monoclinic Sr<sub>6</sub>S<sub>5</sub>Se (C2/m)
functional: hybrid DFT (HSE06)
lattice constant a: 7.443 Å
lattice constant b: 12.89 Å
lattice constant c: 7.443 Å
density: 3.773 g/cm³
mean distance to the nearest neighbour: 3.010 Å
β of the conventional cell: 109.5 °